First-principles data

When a neutral Y-on-Sc antisite in YScIn2N4 in R-3m (32-atom cell) is calculated with HSE06, the calculated widest gap near the Fermi level is 2.863 eV and the calculated gap between filled and empty levels is 2.863 eV.